Calculated properties

a-HfO₂ with a surface OH coverage of 6.7 per nm², reaction Hf(NMe2)4 → HfC8H24N4(H)* (in which the surface's O-H bond parts, with what it took from the surface in brackets; Hf(NMe2)4 = tetrakis(dimethylamido)hafnium) at a full inhibitor layer of imidazole (bound by imidazole + OH* → C3H3N2* + H2O; 3.3 per nm²), less one molecule per cell,, 1.19 nm² periodic slab model / optB88-vdW//r2SCAN+rVV10 (remark: not checked against measurements; from a constrained structure, not a true saddle; one patch of a glass that a learned potential made) / transition-state energy (relative to the separated reactants) -1.78 eV
bare TiN(100) surface, reaction Mo(CO)6 → Mo(CO)5* + CO* at a full inhibitor layer of trimethoxy(phenyl)silane (bound by SiPh(OMe)3 → SiC8H11O2* + CH3O*; 1.1 per nm²), 1.78 nm² slab cell, gas phase at 10 Pa / transition-state theory on rev-vdW-DF2//r2SCAN+rVV10 (remark: not checked against measurements; from a constrained structure, not a true saddle; with estimated vibrations) / log10 of the rate constant of the reaction from the adsorbed state in s⁻¹ (250 °C) 13.0 / log10 of the reverse rate constant in s⁻¹ (250 °C) 8.3 / log10 of the forward rate per site in s⁻¹, ignoring the reverse reaction (250 °C) 4.1
bare Ru(0001), reaction [C6H5O3P]H* + Ru(EtCp)2 → [C6H5O3P]Ru(EtCp)* + EtCpH (Ru(EtCp)2 = bis(ethylcyclopentadienyl)ruthenium) at a full inhibitor layer of phenylphosphonic acid (bound by PhPO3H2 → PC6H6O3* + ½ H2; 1.9 per nm²), 1.57 nm² cell, gas at 10 Pa / transition-state theory on r2SCAN+rVV10 (remark: not checked against measurements; from a constrained structure, not a true saddle; with estimated vibrations) / Arrhenius activation energy of the reaction from the adsorbed state (250 °C) 0.88 eV / log10 of the prefactor of the reaction from the adsorbed state in s⁻¹ (250 °C) 12.8 / log10 of the rate constant of the reaction from the adsorbed state in s⁻¹ (250 °C) 4.3 / log10 of the reverse rate constant in s⁻¹ (250 °C) 8.3 / log10 of the forward rate per site in s⁻¹, ignoring the reverse reaction (250 °C) 1.2
(101) face of α-cristobalite (SiO₂) bearing 4.9 single silanol groups per square nanometer, reaction O-H* + HfCp(NMe2)3 → O-Hf(NMe2)3* + CpH (with further changes of bonds; HfCp(NMe2)3 = (cyclopentadienyl)tris(dimethylamido)hafnium), 1.63 nm² periodic slab model / r2SCAN+rVV10 (remark: other bonds change too) / length of the new Hf-O bond in the product 2.01 Å